Calculated properties

amorphous InGaZnO4 (cooled at 3 K/ps), O atom (bonded to 2 In and 1 Ga; 3.40 Å from the defect) at an O vacancy holding one H (charge -1; as H on metal; the missing O was bonded to 2 Ga and 1 Zn; nearest metals Ga at 1.6 Å, Zn at 1.7 Å, Ga at 2.1 Å, Ga at 3.1 Å and Zn at 3.5 Å) by r²SCAN (remark: such values missed their lab check; a learned potential made the glass; it may ionize in a larger cell; metals trap two of the electrons, and in HSE06 such forms are almost never as stable as charge +1) → ¹⁷O C_Q 5.61 MHz, quadrupolar asymmetry parameter η$_{Q}$ 0.42
Si-N bond-breaking reaction in wet etching of silicon nitride by aqueous HF plus H$_{3}$O⁺ (cluster model Si(NH$_{2}$)F$_{2}$-N(SiH$_{3}$)$_{2}$), microsolvated by 3 additional H2O, c(preassociated etchant) = 1 mol/L, associative path by ωB97M-V/C-PCM//B3LYP-D4 (remark: this method missed its lab check) → Int3 adduct free energy vs. free reactants (25 °C) -91.5 kJ mol⁻¹, Gibbs free energy of the fourth transition state (H transfer) relative to the separated reactants at 25 °C -69.6 kJ mol⁻¹, G$_{rel}$ of the 4th intermediate (adduct, 25 °C, separated reactants as reference) -78.8 kJ mol⁻¹, Gibbs free energy at 25 °C of the fifth transition structure (breaking Si–N bond) referenced to the infinitely separated reactants -41.1 kJ mol⁻¹, G$_{rel}$ of the product complex (25 °C, reference: infinitely separated reactants) -86.8 kJ mol⁻¹
gas-phase dissociative ionization e⁻ + HfCl4(NCMe) → HfCl4 + MeCN⁺ + 2 e⁻, NCMe: acetonitrile by ωB97M-V//ωB97X-D3(BJ) (remark: not checked against measurements) → thermochemical threshold E$_{th}$(0 K) 12.60 eV
cubic aluminum in Fm$\bar{3}$m, No. 225, under uniaxial strain perpendicular to (110), in-plane lattice parameters fixed by RPBE (remark: past the first instability in r2SCAN) → Cauchy stress at 54% tensile strain 10.4 GPa, Cauchy stress at 57% tensile strain 10.4 GPa, Cauchy stress at 60% tensile strain 10.3 GPa, Cauchy stress at 63% tensile strain 10.3 GPa, Cauchy stress at 66% tensile strain 10.2 GPa, Cauchy stress at 69% tensile strain 10.1 GPa
anatase titanium dioxide in I4$_{1}$/amd, No. 141, boron substitutional on titanium by HSE (remark: the host's gap is unsure; not checked against measurements) → charge-state transition level (3+/2+) referenced to the VBM 1.05 eV, charge-state transition level (3+/2+) under the CBM 2.63 eV
amorphous Na2Si2O5, reaction Si-O + H2O → Si-OH + H-O of one molecule with one Si-O bond, at one 1.57 Å bond picked for a low transition state, with the attacked Si bonded to 4 O, and the leaving O to 1 Si and 3 Na at angles of 92°, 100° and 147° to the bond, with the molecule beside it, before it reacts by r2SCAN+rVV10 (remark: a learned potential made the glass; other bonds change too) → net atomic charge on the attacked Si (Bader) 3.22 e, Bader charge on the leaving O atom -1.60 e, atoms-in-molecules (AIM) net charge of the molecule's oxygen -1.33 e, QTAIM charge of the transferred H atom 0.64 e
Si0.5Ge0.5(100)-(2×1), with one H on each dimer atom, band of the Mo-Cl stretch of Cl bonded to Mo (mixed with the skeletal bend at Mo bonded to Cl, two O and Si; one mode per cell) at the reacting site after the step Si-H* + MoO2Cl2 → Si-MoO2Cl* + HCl, 1.2 nm² cell by r2SCAN+rVV10 (remark: not checked against measurements; this method's intensities are noisy on Si and Ge, and weak ones by twofold or more; one random arrangement of the alloy; the product may have lower forms) → infrared intensity per cell for polarization perpendicular to the surface 7.2 km/mol
gaseous APTES, name: (3-aminopropyl)triethoxysilane by r2SCAN-D4//ωB97X-D3(BJ) (remark: this method's mean absolute error is over its lab check's limit) → vertical ionisation energy (VIE) 8.18 eV
amorphous In-Ga-Zn oxide (In:Ga:Zn = 5:1:6), O atom (bonded to 3 In and 1 Zn; 2.68 Å from the defect) at interstitial H (charge -1; as H on metal; nearest metals In at 1.8 Å, Zn at 2.2 Å, Zn at 2.5 Å, Zn at 3.2 Å and In at 3.3 Å) by HSE06 on r2SCAN geometries (remark: such values missed their lab check; a learned potential made the glass; usually not the lowest form at this charge) → ¹⁷O C_Q 2.39 MHz
monoclinic hafnia in P2$_{1}$/c, No. 14, fluorine-nitrogen pair ($\mathrm{F_{O}}$–$\mathrm{N_{O}}$), lowest-energy structure taken separately for each charge by r²SCAN (remark: the pair may not be bound; its two charges lie on unlike sites or axes; not checked against measurements) → charge-state transition level (3+/0) referenced to the VBM 0.70 eV, pressure coefficient of ε(+3/0) − E$_{V}$ -3 meV/GPa, pressure coefficient of the depth of the (+3/0) charge transition level below the conduction band edge 8 meV/GPa
a-SiO$_{2}$ slab with 4.1 surface OH per nm², reaction O-H* + Hf(NMe2)4 → O-Hf(NMe2)3* + HNMe2 (Hf(NMe2)4 = tetrakis(dimethylamido)hafnium) at a full inhibitor layer of bis(dimethylamino)dimethylsilane (bound by SiMe2(NMe2)2 + H* → SiC4H12N* + C2H7N; 2.1 per nm²), cell footprint 1.45 nm² by ωB97M-V//r2SCAN+rVV10 (remark: not checked against measurements; one patch of a glass that a learned potential made; the slab has a lower form) → E$_{TS}$ − E(separated reactants) -0.39 eV, energy barrier with respect to the adsorbed state 0.45 eV, reaction energy to the adsorbed products, relative to the separated reactants -1.63 eV, reaction energy to the fully separated products, referenced to the separated reactants -0.98 eV
Ca-Ti co-doped wurtzite GaN with 16.7% Ca and 16.7% Ti on the cation sites, film orientation (0001), -2% biaxial strain, Ga$_{32}$Ca$_{8}$Ti$_{8}$N$_{48}$ simulation cell, one quasi-random structure by r2SCAN+rVV10 → cell volume normalized per cation site 24.17 Å3, c/a ratio 1.651, ū (cell-averaged internal parameter) 0.3757, in-plane film stress, averaged over the two in-plane directions (tensile > 0) -6.1 GPa
gaseous SiF3(NHtBu), name: (tert-butylamino)trifluorosilane by r2SCAN-D4//ωB97X-D3(BJ) (remark: not checked against measurements; the ion is at best metastable) → negative-ion vertical detachment energy 1.84 eV
reaction Ni(iPr-dad)2(g) + 2 SiH3N(CH3)2(g) → NiSi2(s) + 4 CH3C(CH2)NH2(g) + 2 CH3NCH2(g) + 2 C2H4(g) + 2 H2(g), iPr-dad: 1,4-diisopropyl-1,4-diazabutadiene by r2SCAN+rVV10//rev-vdW-DF2 (remark: this method missed its lab check, putting depositions too far uphill) → reaction energy from total electronic energies 3.77 eV, Gibbs reaction energy at 200 °C, all gases at 1 bar each -2.04 eV, Gibbs reaction energy at 300 °C, all gases at 1 bar each -3.17 eV, Gibbs reaction energy at 400 °C, all gases at 1 bar each -4.29 eV
the gas-phase reaction SiMe3(NC4H8) + HF → SiMe2F(NC4H8) + CH4, NC4H8: pyrrolidino by ωB97M(2)//PBE0-D3(BJ) → ΔrH(298 K) -162.1 kJ mol⁻¹
the aqueous cleavage of the Si-O bond of Si(OSiH3)2(OCH3)-OSiH3 (a cluster model of SiO2) by HF, 3 further explicit waters, etchant at 1 mol/L, associative path by PBE0-D3(BJ)/SMD//B3LYP-D4 (remark: this method missed its lab check) → overall free-energy barrier ΔG‡ (25 °C, largest climb from the reactants or any earlier minimum) 70.7 kJ mol⁻¹, base-10 logarithm of the per-bond Eyring rate in s⁻¹ at 25 °C and an etchant concentration of 1 mol L⁻¹ 0.4